Computed values

At the r²SCAN+rVV10 level, a shorted capacitor of polar (Pca21) Hf0.5Zr0.5O2 (001) between Mo(110) electrodes (8 cation planes thick, ordered alloy, bcc Mo strained to fit the film, abrupt single-domain model, polarization counted from cubic fluorite, with Sc in place of all the outermost cations and 1/2 O removed for each outermost cation at its top interface, polarized away from the top interface, planes counted from the interface that the polarization points away from) (remark: not checked against measurements) shows a mean QTAIM charge of the cations in cation plane 1 of 2.00 e, a mean QTAIM charge of the cations in cation plane 2 of 2.66 e, a mean QTAIM charge of the cations in cation plane 3 of 2.67 e, a mean QTAIM charge of the cations in cation plane 4 of 2.67 e, a mean QTAIM charge of the cations in cation plane 5 of 2.67 e and a mean QTAIM charge of the cations in cation plane 6 of 2.67 e.
According to binary-encounter-Bethe (BEB) theory on G0W0 levels//ωB97X-D3(BJ), gaseous SiF(NCO) (name: fluoro(isocyanato)silicon) (remark: not checked against measurements) has an electron-impact total ionization cross section (TICS) at 100 eV of 8.45 Å², an electron-impact total ionization cross section (TICS) at 200 eV of 7.13 Å², an electron-impact total ionization cross section (TICS) at 500 eV of 4.41 Å² and an electron-impact total ionization cross section (TICS) at 1000 eV of 2.73 Å².
At the optB88-vdW//rev-vdW-DF2 level, the reaction MoO(acac)2(OH)* → MoO(acac)2* + OH* on Mo(111) (acac: acetylacetonate) (remark: the same calculation in rev-vdW-DF2 missed its lab check; close to its periodic image, so may depend on the cell's size) shows an intrinsic activation energy of the surface step, from the adsorbed reactant of 0.36 eV.
According to rev-vdW-DF2, the band of the C-H stretch of CH3 bonded to two Ru (the higher in wavenumber of 2 such; one mode per cell) at the reacting site after the step AlMe3 → AlMe2* + Me* on adsorbate-free Ru(0001) (1.0 nm² supercell) (remark: not checked against measurements; the product may have lower forms) has an infrared intensity I_⊥ (per cell, field perpendicular to the surface plane) of 3.1 km/mol.